[r2SCAN meta-GGA] NbRuCu (I4mm), (110) slab, 9.1 Å film: WF = 4.6 eV